When the (11-20) surface plane of rhombohedral CdHg2Zn2Se5 (R3m) (film thickness 8.4 Å) is calculated with HISS (remark: doubtful: it includes the strain energy of another functional's geometry), the surface energy is 0.25 J/m2.
When the (100) surface plane of orthorhombic Sr2Cu2Zn (Immm) (film thickness 8.5 Å) is calculated with DFT-r2SCAN, the surface energy is 0.75 J/m2.
We ran DFT (LDA) on the (001) surface plane of monoclinic Ta2RuSi2 (C2/m) (film thickness 7.9 Å) and found that its work function is 4.57 eV.
We ran MACE-MPA-0 (machine-learned potential) on tetragonal WFePt2 (P4/mmm) and found that its elastic constant C44 is 143.7 GPa, its Poisson's ratio (Hill average) is 0.291, its longitudinal speed of sound in a polycrystal is 4.946 km/s, its transverse speed of sound in a polycrystal is 2.684 km/s and its elastic Debye temperature is 363.2 K.
We ran r²SCAN+rVV10 on rhombohedral CoPdPt2Se6 (R-3) and found that its volume is 19.9 Å³/atom.
We ran optB88-vdW on cubic Y6In2C (Fm-3m) and found that its density of states within about 0.2 eV of the Fermi level is 0.720 states/eV per atom.
We ran DFT-r2SCAN on monoclinic Ca3Hg2As3P (Cm) and found that its calculated band gap is 0.00 eV.
When the (110) surface of Tl2ZrBr6 (C2/m) (11.9 Å film) is calculated with LAK (remark: doubtful: it includes the strain energy of another functional's geometry), the surface energy is 0.09 J/m2.
We ran PET-OMat-S (machine-learned potential) on Rh-site Ru in tetragonal Ir2RhGa4 (I4/mmm) (1 out of 4) and found that its substitution energy is 0.51 eV.
When Ag-site Mg (13-fold site) in tetragonal Ag2Cu3 (P4/nmm) (1 out of 16) is calculated with DFT-PBEsol, the substitution energy is -0.65 eV.
We ran HISS on the (010) surface plane of monoclinic Ca2HfPbO6 (P2_1/c) (film thickness 5.8 Å) and found that its calculated smallest direct gap is 4.099 eV.
We ran DFT-r2SCAN on the (101) surface of BaGd2PdO5 (P4/mbm) (8.7 Å film) and found that its electron affinity is 3.11 eV.
When LaLuO2Te (I4mm) is calculated with DFT-PBEsol, the bulk modulus is 81 GPa.
When a neutral Ni vacancy (next to 4 In and 8 Ni) in tetragonal Ni6InSn (P4/mmm) (32-atom cell, chemical potentials of the pure elements) is calculated with PET-OMat-S (machine-learned potential), the defect formation energy is 0.98 eV.
We ran v2-sregTM on hexagonal Hf3B2Bi (P6_3/mmc) (remark: doubtful) and found that its density of states within about 0.4 eV of the Fermi level is 0.405 states/eV per atom.
We ran DFT-PBEsol on a neutral native In interstitial in monoclinic Au4In4Bi3Sb (Cm) (36-atom cell, chemical potentials of the pure elements) and found that its defect formation energy is 1.12 eV.